| Formula | Method | Remark | Result |
|---|---|---|---|
| TiNi2Ga contact on Ge (110) | r²SCAN | - | interfacial energy per unit area (γ_int) 0.59 J m-2 |
| Os contact on α-Ga2O3 (0001) | r2SCAN with HSE06 band edges | this method failed its lab check | Φ_Bn 0.42 eV; Φ_Bp 4.21 eV |